{"formula": "RbK3Te2Br8I4", "sg": "Pm", "xc": "HSE06", "average distance between K and its 5 nearest neighbours [Å]": 3.500, "average distance between Rb and its 5 nearest neighbours [Å]": 3.598}